Calculated properties

Crystal & Space group & Case & Functional & Remark & Result \\
\hline
zircon (O$_{4}$SiZr) & - & oxygen vacancy next to an oxygen vacancy, charge -3, spin 1/2, about C1 symmetry, nucleus: Zr with 6 O at 2.13 to 2.72 Å and 1 Zr at 3.09 Å, 3.09 Å from the atom with the most spin & DD-PBE0 on HSE06 geometries & not checked against measurements & C$_{Q}$(⁹¹Zr) -36.6 MHz \\
zinc-blende AsGa & F$\bar{4}$3m & zinc substitutional on gallium next to a nitrogen substitutional on arsenic, charge -1, C3v symmetry, local vibrational mode: the highest of 2, 2-fold degenerate & PBEsol at r²SCAN's lattice & - & harmonic frequency calculated in the 64-atom host supercell with one k-point 482 cm⁻¹ \\